formula & symmetry & method & result \\
\hline
Rb3KS2 & P-4m2 & DFT (r2SCAN) & directionally averaged hole effective mass (harmonic mean) 2.780 m₀ \\
MgZn3O4 & P-43m & GAM & formation energy -1.53 eV/atom \\